Calculated properties

[PET-MAD-S 1.6 (machine-learned potential)] Cs3OI [No. 221]: longitudinal sound speed in the polycrystalline material = 2.593 km/s, shear sound speed (polycrystalline) = 1.447 km/s, Debye temperature from elastic constants = 140.5 K